{"formula": "low-density amorphous InGaZnO4 (5.53 g/cm³)", "case": "Zn atom (neighbours O at 2.02, 2.03 and 2.12 Å; H at 1.66 Å; nearest metal Zn at 2.80 Å; 1.54 Å from the defect) at an O vacancy holding one H (charge +1; as H on metal; the missing O was bonded to 1 In and 2 Zn; nearest metals Zn at 1.5 Å, Zn at 1.6 Å, In at 2.5 Å, Ga at 2.9 Å and Zn at 3.4 Å)", "xc": "LAK on r²SCAN geometries", "remark": "such values missed their lab check; a learned potential made the glass", "⁶⁷Zn quadrupole coupling C_Q (eQV_zz/h) [MHz]": 19.7, "asymmetry η_Q of the quadrupole coupling tensor": 0.38}